DFT results

the aqueous cleavage of the Si-O bond of Si(OH)3-OH by HF2⁻ with NH4⁺ (3 further explicit waters, etchant at 1 mol/L, its parts already together, associative path) was studied in ωB97M-V/SMD//B3LYP-D4 (remark: this method missed its lab check), where its ΔEel(separated reactants → product complex) equals -68.2 kJ mol⁻¹.

Within RPBE//r²SCAN+rVV10, the reaction Si* + F* + Si(CH3)3(OCH3)(g) → Si(OCH3)* + SiF(CH3)3(g) at a top Si atom (originally bonded to 3 N and 1 F) on Si3N4(0001) (beta phase) with surface concentrations of 6.0 × 10¹⁴ F/cm² and 6.0 × 10¹⁴ NH/cm² (1.50 nm² cell) (remark: not checked against measurements) is found to have a ΔE_rxn for the ligand-uptake step of 0.06 eV.

The etch step (*O)3SiF + H2(g) → (*O)2SiHF + *OH (H2 breaking the Si-O back bond) on α-cristobalite SiO2(101) surface with 4.9 single silanols/nm² (1.63 nm² cell) was studied in transition-state theory on RPBE//r²SCAN+rVV10 (remark: r2SCAN+rVV10 missed its lab check on barriers), where its log10 of the elementary-step rate per free surface site in s⁻¹ from the gas at p = 1 Torr and T = 25 °C equals -40.6, its log10 of the elementary-step rate per free surface site in s⁻¹ from the gas at p = 1 Torr and T = 250 °C equals -21.5 and its log10 of the elementary-step rate per free surface site in s⁻¹ from the gas at p = 1 Torr and T = 600 °C equals -11.4.

Within r2SCAN, an O vacancy near the interface of amorphous HfO2 on amorphous In2O3 (0.3 Å into the amorphous In2O3 from interface 2, total charge 0, reaction: the O vacancy + H2 → 2 H on its cations) (remark: one path at one site in one model; an end point may not be fully relaxed; only H's modes are counted; not checked against measurements) is found to have a forward-barrier shift from zero-point motion with hydrogen of -0.159 eV, a ΔE_ZPE‡ (forward, D) of -0.112 eV, a zero-point vibrational energy correction to the reverse activation barrier, ordinary hydrogen (¹H) of -0.077 eV, a zero-point energy correction to the reverse barrier for deuterium of -0.055 eV, a zero-point energy contribution to ΔE of reaction, with hydrogen of -0.081 eV and a zero-point energy correction to the reaction energy, with deuterium of -0.058 eV.

Within RPBE ΔSCF on r²SCAN+rVV10 geometries, a Ta atom (in C8H24N4Ta; bonded to 4 N, and to 3 Ru of the surface) of the adsorbed product of the step Ta(NMe2)5 → Ta(NMe2)4* + NMe2* on bare (0001)-oriented ruthenium surface (coverage 0.99 per nm²) (remark: not checked against measurements; the product may have lower forms; less sure for a transition metal in a compound) is found to have a core-level Ta 4f7/2 binding-energy shift (relative to Ta bonded to 5 N in gaseous Ta(NMe2)5, after adding the adsorbate-free surface's work function) of -0.38 eV.

Within LAK, ScPtGa (Pnma) (r2SCAN structure, axes b < a < c) is found to have a mean Fermi velocity vF of 6.15 ×10⁵ m/s.

Within harmonic transition-state theory on r²SCAN+rVV10//rev-vdW-DF2, CH3CCH* dissociation to CH2CCH* + H* on Si-terminated IrSi(011) (cell axes ordered b < a < c) (remark: the same calculation in rev-vdW-DF2 missed its lab check on barriers) is found to have a decadic logarithm of the forward rate coefficient in s⁻¹ at 200 °C of 3.1, a decadic logarithm of the forward rate coefficient in s⁻¹ at 300 °C of 4.8, a decadic logarithm of the forward rate coefficient in s⁻¹ at 400 °C of 6.0, a log10 of the reverse rate coefficient in s⁻¹ per surface site at 300 °C, for unit coverages of the reacting species of 6.3 and a log₁₀ of the surface reaction probability per collision from the gas phase at 300 °C of 0.0.

Within rev-vdW-DF2, CHNH2/HfSi(210) (Si termination, lattice parameters b < c < a) (remark: this method missed its lab check) is found to have a formation energy (gas-phase references: CH4, NH3, H2) of 0.51 eV.

Within binary-encounter-Bethe (BEB) theory on Hartree-Fock orbitals with an ωB97M-V threshold, gaseous Co(CO)2(NO)(PH3) (name: dicarbonyl(nitrosyl)(phosphine)cobalt) (remark: not checked against measurements; its ionization threshold is unsure; Hartree-Fock's electronic state may differ from DFT's; spin-contaminated) is found to have a maximum total electron-impact ionization cross section of 13.9 Å² and an electron energy at the peak of the ionisation cross section of 98 eV.

Within optB88-vdW//rev-vdW-DF2, EtCpH adsorbed on Si-terminated NiSi2(111) (EtCpH: 1-ethylcyclopentadiene) (remark: the same calculation in rev-vdW-DF2 missed its lab check) is found to have an adsorption energy, with more negative values meaning stronger binding of -1.51 eV and a formation energy ΔEf with respect to gaseous CH4 and H2 of 5.57 eV.

Ba-substituted anatase TiO2 with 1 Ba on the Ti sublattice and 1 vacancy on the O sublattice per 8 f.u. (lowest arrangement found, stress-free, space group Cm) was studied in r²SCAN+rVV10 (remark: not checked against measurements; the anatase cell is probably only metastable; the anatase cell is partly reconstructed), where its smallest unit-cell parameter equals 3.653 Å, its median cell edge length equals 3.883 Å, its largest lattice constant equals 10.610 Å, its V/Z equals 37.28 Å^3 and its largest displacement magnitude u_max from ideal positions equals 1.22 Å.

Within r²SCAN on r²SCAN+rVV10 geometries, a free-standing (101) film of 8 cation layers cut from polar orthorhombic (Pca21) Hf0.5Zr0.5O2 (polar axis c, Hf and Zr in alternate planes, with 1 × (O replaced by N on the positive face and H⁺ added on the negative face) per 37 Å² cell) (remark: not checked against measurements; sensitive to the arrangement of H) is found to have a vacuum-level shift on going from the negatively to the positively polarised face of 0.37 eV.